Calculated properties

A N-on-S substitution (N_S) in a sheet of S2Ta (4.17% N substitution) was studied in DFT (r2SCAN), where its density of states N(E) averaged over approximately EF ± 0.4 eV equals 0.300 states/eV per atom.
Within MS-B86bl, 1T-NbTe2 is found to have a density of states N(E) averaged over approximately EF ± 0.4 eV of 0.579 states/eV per atom.
In2NNi6 (Fm-3m) was studied in hybrid DFT (HSE06), where its density of states N(E) averaged over approximately EF ± 0.4 eV equals 0.309 states/eV per atom.
Within r²SCAN+SOC, a neutral Rh vacancy (V_Rh) in Ni2RhTa (Amm2) (supercell of 32 atoms) is found to have a density of states N(E) averaged over approximately EF ± 0.4 eV of 0.477 states/eV per atom.
Ag2Au5 (C2/c) was studied in hybrid DFT (HSE06), where its density of states N(E) averaged over approximately EF ± 0.4 eV equals 0.231 states/eV per atom.
An O-on-C substitution (O_C) (next to 1 Al) in AlC3Y3 (Pmma) (substituted fraction x = 1/12) was studied in r²SCAN+rVV10, where its density of states N(E) averaged over approximately EF ± 0.4 eV equals 0.292 states/eV per atom.
A La-on-Ba substitution (La_Ba) in BaPt3 (R-3m) (substituted fraction x = 1/8) was studied in BEEF-vdW, where its density of states N(E) averaged over approximately EF ± 0.4 eV equals 0.492 states/eV per atom.
Within DFT-PBEsol, Sc4As3S (Cmmm) is found to have a density of states N(E) averaged over approximately EF ± 0.4 eV of 0.257 states/eV per atom.
InYGa (P-62m) was studied in hybrid DFT (HSE06), where its density of states N(E) averaged over approximately EF ± 0.4 eV equals 0.449 states/eV per atom.
A Hg-on-Al substitution (Hg_Al) in AlInTe3 (R3m) (substituted fraction x = 1/7) was studied in hybrid DFT (HSE06) (remark: doubtful: the result may have an error that comes from the set-up or the analysis), where its density of states N(E) averaged over approximately EF ± 0.4 eV equals 0.335 states/eV per atom.
A neutral Nb-on-Mo antisite defect (Nb_Mo) in MoNbO4 (I-4m2) (supercell of 30 atoms) was studied in r²SCAN+rVV10, where its density of states N(E) averaged over approximately EF ± 0.4 eV equals 0.189 states/eV per atom.
Within r²SCAN+SOC, IrRh9Ti2 (P4/mmm) is found to have a density of states N(E) averaged over approximately EF ± 0.4 eV of 0.847 states/eV per atom.
Within DFT-PBEsol, a neutral Cu vacancy (V_Cu) (site 4 of 4) in Cu3P (P63cm) (supercell of 24 atoms) is found to have a density of states N(E) averaged over approximately EF ± 0.4 eV of 0.179 states/eV per atom.
Within DFT (r2SCAN), a S-on-Se substitution (S_Se) (6-fold site) in Sc6Se8Y (I4/mmm) (substituted fraction x = 1/16) is found to have a density of states N(E) averaged over approximately EF ± 0.4 eV of 0.434 states/eV per atom.
A Mo-on-Y substitution (Mo_Y) (site 2 of 2) in Si3Y (I4/mmm) (6.25% Mo substitution) was studied in DFT-PBEsol, where its density of states N(E) averaged over approximately EF ± 0.4 eV equals 0.379 states/eV per atom.
Within DFT (r2SCAN), CoNi4Pd (P4/mmm) is found to have a density of states N(E) averaged over approximately EF ± 0.4 eV of 1.136 states/eV per atom, a spin polarisation of the electronic states near the Fermi level of -72.65 % and a highest spin moment of any atom of 1.975 μ_B.
A Pd-on-Co substitution (Pd_Co) (site 2 of 2) in Al4Co2CuNi (Pmm2) (substituted fraction x = 1/8) was studied in r²SCAN+SOC, where its density of states N(E) averaged over approximately EF ± 0.4 eV equals 0.388 states/eV per atom.
Within DFT-PBEsol, a neutral Ga-on-Sc antisite defect (Ga_Sc) in CuGa2Sc2 (P4/mbm) (supercell of 30 atoms) is found to have a density of states N(E) averaged over approximately EF ± 0.4 eV of 0.623 states/eV per atom.
Within DFT (r2SCAN), AlCa3Mg2 (Cmmm) is found to have a density of states N(E) averaged over approximately EF ± 0.4 eV of 0.673 states/eV per atom.
Neutral O at an interstitial site (O_i) in Cu2GeTi (P4/mmm) (supercell of 32 atoms) was studied in hybrid DFT (HSE06), where its density of states N(E) averaged over approximately EF ± 0.4 eV equals 0.293 states/eV per atom.
A Ta-on-W substitution (Ta_W) in Al2Ti3W3 (R32) (substituted fraction x = 1/12) was studied in BLYP, where its density of states N(E) averaged over approximately EF ± 0.4 eV equals 1.098 states/eV per atom.
AuCo2V2 (P4/mbm) was studied in BEEF-vdW, where its density of states N(E) averaged over approximately EF ± 0.4 eV equals 1.022 states/eV per atom.
YPdAl5 (P4/mmm) was studied in SG4, where its density of states N(E) averaged over approximately EF ± 0.4 eV equals 0.317 states/eV per atom.
A Pd-on-Ru substitution (Pd_Ru) (site 1 of 5) in IrRu4 (P-6m2) (12.5% Pd substitution) was studied in HSE12s, where its density of states N(E) averaged over approximately EF ± 0.4 eV equals 0.694 states/eV per atom.
A neutral Sb-on-Cu antisite defect (Sb_Cu) (site 1 of 3) in Ba2Cu4GeSb3 (P-4m2) (supercell of 30 atoms) was studied in DFT-PBEsol, where its density of states N(E) averaged over approximately EF ± 0.4 eV equals 0.331 states/eV per atom.
Within mBEEF, a neutral Nb-on-Zr antisite in ZrNb5N6 (R32) (48-atom cell) is found to have a density of states N(E) averaged over approximately EF ± 0.4 eV of 0.273 states/eV per atom.
Within DFT (r2SCAN), Zn substituting for Pd in SrPdAgGe2 (I-4m2) (1 in 5) is found to have a density of states N(E) averaged over approximately EF ± 0.4 eV of 0.386 states/eV per atom.
Within hybrid DFT (HSE06), Ba2Zr6O13 (C2/m) is found to have a density of states N(E) averaged over approximately EF ± 0.4 eV of 0.072 states/eV per atom.
A neutral Co vacancy (V_Co) in CoTi (Pnma) (supercell of 32 atoms) was studied in DFT-PBEsol, where its density of states N(E) averaged over approximately EF ± 0.4 eV equals 0.872 states/eV per atom.
ZrZnInAl (Pmmm) was studied in DFT (r2SCAN), where its density of states N(E) averaged over approximately EF ± 0.4 eV equals 0.258 states/eV per atom.
Ca3O12SbTi5 (Cm) (middle pair) was studied in r²SCAN+D3(BJ)-ATM, where its density of states N(E) averaged over approximately EF ± 0.4 eV equals 0.364 states/eV per atom.
Within DFT (r2SCAN), neutral B at an interstitial site (B_i) in AgMg2Y (Cmcm) (supercell of 32 atoms) is found to have a density of states N(E) averaged over approximately EF ± 0.4 eV of 0.563 states/eV per atom.